DFT results

Mn_Mg in periclase (MgO) (q = +2, 3 unpaired spins) was studied in DFT-HSE06, where its distance from Mn to O (the 6 nearest O) equals 1.94 Å and its stretching force constant between Mn and O (the 6 nearest O) equals 4.6 eV/Å².